| crystal | method | remark | thermochemical threshold energy at 0 K [eV] |
|---|---|---|---|
| dissociative electron capture by gaseous Co2(CO)8 to give Co(CO)4⁻ and Co(CO)4 | ωB97M-V//ωB97X-D3(BJ) | not checked against measurements | -1.69 |